r2SCAN molecular dynamics predicts that the recoil ejection of Hf(NH3) from the surface of aminated monoclinic HfO2(001), with 3.8 bridging NH2 and 3.8 bridging OH per nm², then modified (added HF: 0.9 per nm²) (outward-normal kick to Hf(NH₃) (5× Hf-O, 1× Hf-F surface bonds, Hf at −2.72 Å relative to the highest atom), 1.06 nm² cell area, 0 K, one trajectory, 19.27 eV recoil) (remark: may be off, as the trajectory didn't conserve energy well) has a net potential-energy increase ΔEp after 412.73 fs of 13.42 eV and a net potential-energy increase ΔEp after 442.15 fs of 12.52 eV.